Fe<sub>3</sub>CoPt<sub>4</sub> (110) [P4/mmm, #123], 5.7 Å thick layer by HSE06 hybrid DFT (remark: doubtful: it includes the strain energy of another functional's geometry) → surface energy 1.97 J/m2
K2SrThSe4 [P2/m], As substituting for Se (next to 3 K, 2 Sr and 1 Th), 1 in 16 by r2SCAN+D4 → net spin moment of the cell 1 μB, largest spin moment on one atom 0.570 μB
NbWMoS<sub>6</sub> [P3m1, #156] by r2SCAN+D3(BJ)-ATM → density of states within about 0.4 eV of the Fermi level 0.250 states/eV per atom
Ba3Mg2As4 [C2/m], (010) surface, 9.1 Å film by SevenNet-l3i5 (machine-learned potential) → surface energy 0.55 J/m2
Sn<sub>2</sub>BiSbTe<sub>5</sub> (010) [Cm, #8], 9.3 Å thick layer by PET-OMat-S (machine-learned potential) → surface energy 0.15 J/m2
Zr<sub>6</sub>VSb<sub>2</sub> [P-62m, #189] by MACE-MPA-0 (machine-learned potential) → elastic constant C44 67.76 GPa, Poisson's ratio (Hill average) 0.294, longitudinal speed of sound in a polycrystal 4.889 km/s, transverse speed of sound in a polycrystal 2.643 km/s, elastic Debye temperature 314.5 K
SrFe<sub>2</sub>ZrO<sub>6</sub> (010) [Pmn2<sub>1</sub>, #31], 11.0 Å thick layer by DFT (PBEsol) (remark: not the ground state) → density of states within about 0.2 eV of the Fermi level 0.474 states/eV per atom, spin polarisation near the Fermi level -74.97 %, largest spin moment on one atom 3.265 μB
CaMg<sub>2</sub>Cu<sub>2</sub> (100) [I4/mmm, #139], 8.3 Å thick layer by PET-MAD-S 1.6 (machine-learned potential) → surface energy 0.91 J/m2
LaInOSe<sub>2</sub> [Aem2, #39], neutral La vacancy defect (VLa), pure-element reservoirs, 30-atom supercell by DFT-LDA (remark: doubtful: it includes the strain energy of another functional's geometry) → formation energy 11.00 eV
Cr<sub>2</sub>Co<sub>3</sub>Ni<sub>3</sub>S<sub>8</sub> [F222, #22] by r2SCAN meta-GGA (remark: doubtful) → calculated band gap 0.00 eV
ordered Sn<sub>0.5</sub>Ge<sub>0.5</sub>O<sub>2</sub> (100) [Pmmm, #47], 7.6 Å thick layer by HSE06 hybrid DFT → calculated smallest direct gap 2.105 eV
ordered Sc<sub>2</sub>AgIn<sub>0.5</sub>Al<sub>0.5</sub> [R-3m, #166] by r2SCAN+SOC → density of states within about 0.4 eV of the Fermi level 0.723 states/eV per atom
Rb2CoSe2 [Ibam], Mn substituting for Co, 1 in 6 by HSE06 hybrid DFT (remark: not the ground state) → lattice constant a 7.260 Å, lattice constant b 13.75 Å, lattice constant c 6.597 Å, mean distance from the doped site to its 4 nearest neighbours 2.574 Å, change in volume per atom 0.616 %
zinc telluride (010) [Pmmn, #59], 19.8 Å thick layer by PBEsol+D3(BJ) (remark: doubtful: it includes the strain energy of another functional's geometry) → surface energy 0.38 J/m2; vs expt.: ZnTe (F-43m): surface energy 0.56 J/m² ((110) face, fracture energy, fracture experiments)
Mo4Te5Se2S, sheet by HSE06 hybrid DFT → calculated band gap 1.69 eV
FePd<sub>6</sub>Zn<sub>5</sub> [C2/m, #12], neutral interstitial He (He<sub>i</sub>), 24-atom supercell by BEEF-vdW → density of states within about 0.4 eV of the Fermi level 0.389 states/eV per atom, spin polarisation near the Fermi level -38.11 %, net spin moment of the cell 6.673 μB, largest spin moment on one atom 3.012 μB
Ca4AuSnN2 [Amm2] by HSEsol → density of states within about 0.2 eV of the Fermi level 0.179 states/eV per atom
MgSc<sub>2</sub>Ge<sub>2</sub> [P4/mbm, #127], neutral interstitial C (C<sub>i</sub>), pure-element reservoirs, 30-atom supercell by DFT (PBEsol) → formation energy 0.31 eV
Zn4TeSe3 [R-3m] by r2SCAN+D3(BJ) → mean electron effective mass 0.22 m_e
GaAl<sub>2</sub>Te<sub>3</sub> [C2/m, #12], 2D sheet, 2 layers thick by TASK → ionization energy 5.13 eV
diindium selenide [P6<sub>3</sub>/mmc, #194], Cd incorporated on the In sublattice (CdIn), substitution level 1/16 by DFT-LDA → density of states within about 0.4 eV of the Fermi level 0.245 states/eV per atom
Ni<sub>9</sub>AlGe<sub>2</sub> [P4/mmm, #123], neutral Al vacancy defect (VAl), pure-element reservoirs, 48-atom supercell by SevenNet-0 (machine-learned potential) → formation energy 3.15 eV
Ba<sub>2</sub>Pt<sub>6</sub>GaAs [R-3m, #166] by r2SCAN+SOC (remark: doubtful: it includes the strain energy of another functional's geometry) → formation energy -0.73 eV/atom
Hf3Co2Cu [P4/mmm], Cd substituting for Cu, 1 in 4 by r2SCAN meta-GGA → density of states within about 0.4 eV of the Fermi level 0.586 states/eV per atom, spin polarisation near the Fermi level 34.20 %, net spin moment of the cell 6.38 μB, largest spin moment on one atom 1.514 μB
RhCoCu2Al6 [P3m1] by PET-OMat-S (machine-learned potential) → bulk modulus 118 GPa
CoVO<sub>4</sub> [C2/m, #12], Hf incorporated on the vanadium sublattice (Hf<sub>V</sub>), substitution level 1/6 by r2SCAN+rVV10 (remark: doubtful: the run may have ended in a false, metastable or unconverged electronic or spin state) → net spin moment of the cell 3 μB, largest spin moment on one atom 1.677 μB
scheelite scandium orthovanadate, Ni incorporated on the vanadium sublattice (Ni<sub>V</sub>), substitution level 1/4 by optB88-vdW → net spin moment of the cell 0.999 μB, largest spin moment on one atom 0.514 μB
LaRuFeSi<sub>2</sub> (100) [I-4m2, #119], 6.2 Å thick layer by vdW-DF-cx → calculated band gap 0.00 eV
NbSeSI<sub>2</sub> [P-1, #2] by optB88-vdW (remark: doubtful: it includes the strain energy of another functional's geometry) → formation energy -0.84 eV/atom
IrSF [P3m1, #156], 2D sheet, layer count 1 by HISS → calculated band gap 3.68 eV
HfTeH<sub>2</sub> [R3m, #160] by HSE06 hybrid DFT → calculated band gap 0.82 eV
Ag<sub>8</sub>Sn<sub>3</sub> (100) [C2/m, #12], 13.6 Å thick layer by r2SCAN meta-GGA → surface energy 0.81 J/m2